{"formula": "Hf3SnSe2S6", "sg": "C2/m", "case": "sheet, 2 layers", "xc": "r2SCAN+rVV10", "IP [eV]": 6.6}
{"formula": "Li2AgF6", "sg": "P42/mnm", "case": "(100) surface, 9.5 Å film", "xc": "SevenNet-0 (machine-learned potential)", "specific surface energy [J m⁻²]": 0.3}
{"formula": "ordered GaTe0.25Se0.5S0.25", "sg": "P3m1", "case": "neutral Ga_i, 32-atom supercell, elemental reference states", "xc": "DFT (LDA)", "remark": "doubtful: it includes the strain energy of another functional's geometry", "ΔEf [eV]": 1.0}
{"formula": "tetragonal WO3", "sg": "P4/ncc", "case": "Nb_W, 1-in-8 replacement", "expt.": "undoped WO3 (phase not stated): band gap = 2.7 eV (indirect, approximate)", "xc": "AM05", "remark": "doubtful", "calculated largest energy gap near the Fermi level [eV]": 0.331}